## Ba3OSe2 (C2/c, monoclinic), for T = 300 K
r2SCAN+rVV10 results
a-axis lattice thermal conductivity of a single 100 nm grain: 0.50 W/m·K
b-axis lattice thermal conductivity of a single 100 nm grain: 0.52 W/m·K
lattice thermal conductivity along the c axis within a single 100 nm grain: 0.60 W/m·K

## Sn2K2Si2O7 (P-3m1, trigonal), for T = 300 K
r2SCAN results
a-axis lattice thermal conductivity of a single 100 nm grain: 3.5 W/m·K
b-axis lattice thermal conductivity of a single 100 nm grain: 3.5 W/m·K
lattice thermal conductivity along the c axis within a single 100 nm grain: 1.6 W/m·K

## CoLaGe (P4/nmm, tetragonal)
r2SCAN results
pressure shift rate of the highest-frequency vibrational mode: 5.6 cm-1/GPa
γ_i of the highest-frequency mode: 1.58
lowest Grüneisen parameter among modes from 50 cm-1 upward: 0.5
modulus of volume elasticity: 61 GPa

## In2Se3 (Cc, monoclinic)
r2SCAN with spin–orbit coupling results
remark: The undoped crystal's own electrons and holes change the coefficient by 10 μV/K or more up to 10¹⁸ per cm³ at 900 K, and the second set's often at heavier doping and lower temperature too. Those values hang on the gap, and on giving electrons and holes the same relaxation time. r2SCAN usually makes a gap too narrow. HSE06 gives these bands a gap of 1.43 eV
thermoelectric power of the undoped crystal at 600 K with density-of-states scattering: -835 μV/K
thermoelectric power of the undoped crystal at 900 K with density-of-states scattering: -548 μV/K

## CuNiF4 (Cmmm)
HSE06 results
ε_∞: 2.51
n: 1.58
birefringence δ: 0.026
below-gap reflectance: 0.051
electronic contribution to the polarizability: 5.32 Å³ per formula unit

## BeNaAs (P63/mmc, hexagonal)
r2SCAN results
vibrational free energy F_vib at T = 50 K: 48 meV atom⁻¹
vibrational free energy F_vib at T = 100 K: 46 meV atom⁻¹
vibrational free energy F_vib at T = 200 K: 31 meV atom⁻¹
vibrational free energy F_vib at T = 298 K: 8 meV atom⁻¹
vibrational free energy F_vib at T = 600 K: -104 meV atom⁻¹
vibrational free energy F_vib at T = 1000 K: -309 meV atom⁻¹

## Sr3MoO6 (C2/m), holes
r2SCAN with spin–orbit coupling results
thermoelectric power (TEP) at 900 K with doping of 1e+18 per cubic centimetre: 855 μV/K
thermoelectric power (TEP) at 900 K with doping of 1e+19 per cubic centimetre: 657 μV/K
thermoelectric power (TEP) at 900 K with doping of 1e+20 per cubic centimetre: 459 μV/K
thermoelectric power (TEP) at 900 K with doping of 1e+21 per cubic centimetre: 267 μV/K

## Cu2SiSe2S (Cmc21, orthorhombic)
r2SCAN results
remark: signs depend on the cell's orientation
ionic contribution to the electro-optic coefficient r51: 0.70 pm/V
ionic contribution to the electro-optic coefficient r42: 0.65 pm/V
ionic contribution to the electro-optic coefficient r13: 0.08 pm/V
ionic contribution to the electro-optic coefficient r33: -0.62 pm/V
ionic contribution to the electro-optic coefficient r23: 0.17 pm/V

## GaBiSe3 (Ama2, orthorhombic)
r2SCAN+rVV10 and r2SCAN results
average LO phonon energy: 21 meV

## Nb5Si3 (I4/mcm, tetragonal), for T = 600 K
r2SCAN results
cutoff frequency for 50% of the phonon heat transport in 100 nm grains: 107 cm^-1
cutoff frequency for 90% of the phonon heat transport in 100 nm grains: 190 cm^-1

## NiHfF6 (R-3)
r2SCAN+U results
single-axis rms displacement u_rms (Ni, 0 K): 0.040 angstrom
single-axis rms displacement u_rms (Hf, 0 K): 0.031 angstrom
single-axis rms displacement u_rms (F, 0 K): 0.066 angstrom

## Mn-cordierite (Al4Mn2Si5O18)
r2SCAN+U results
E_form: -3.08 eV atom⁻¹